First-principles data

formula	symmetry	case	theory	result
Ti₂AlC MAX phase	-	Zn replacing Ti, 1 in 16	PET-OMat-S (machine-learned potential)	substitution energy 3.04 eV
Ta₅CN₄	No. 187	-	hybrid DFT (HSE06)	density of states within about 0.4 eV of the Fermi energy 0.234 states/eV per atom